Crystal  Symmetry  Case  Functional  Magnetization M [μB per atom]
(112̄0) CoCu surface  P6̄m2, #187  4.9 Å slab  PBEsol  0.90
CsCl-type CeTe  -  -  LDA  0.58
(111) fcc Co surface  -  12.2 Å slab  LDA  1.64
Fe₂Co₅  C2/m, #12  -  PBE  1.90
(100) CoPtNi surface  Imm2, #44  5.3 Å slab  PBE  1.06
PdNi  Pmmn  -  vdW-DF-cx  0.51
CrNiTe₂  -  thin film exposing the (112̄0) face, thickness t ≈ 8 Å  PBEsol  0.69
CrTaO4  Pmn21  -  HSE06  0.50
Mn3Sn  P63/mmc  (0001) surface, 6.4 Å film  RPBE  1.59
(112̄0) CoNiCu surface  P3m1, #156  3.7 Å slab  PBEsol  0.88
Fe₃Ni₂  -  thin film exposing the (001) face, approximately 13 Å in thickness, {100}-oriented with respect to the parent tetragonal axes  PBE  1.82
CrBr3  R-3  sheet, 1 layer  TPSS  0.75
CoPt₂Ni  Pmmm, #47  -  LDA (VWN)  0.77
TiFeI₆  R3, #146  ultrathin sheet, layer number N = 1  rVV10  0.50
(010) CoFe surface  Imma, #74  7.9 Å slab  PBE  2.20
(101̄0) MnBi surface  P6₃/mmc, #194  7.5 Å slab  PBEsol  1.83
FeCo2  P-6m2  (11-20) surface, 3.7 Å film  r2SCAN  2.26
Tl₂VCS  P6̄m2, #187  -  PBEsol  0.16
(111) FeCo₃ surface  Pm3̄m, #221  4.0 Å slab  r2SCAN  2.15
(100) orthorhombic perovskite CaRuO₃ surface  -  5.5 Å slab  PBEsol  0.00
(111) α-Fe surface  -  10.5 Å slab  PBE  2.21
WHfTiVO₈  P2, #3  -  PBEsol  0.23
(100) Mn₂FeSn surface  Ama2, #40  6.3 Å slab  RPBE  2.18
(100) CeNi₂B₂C surface  I4/mmm, #139  5.4 Å slab  PBEsol  0.11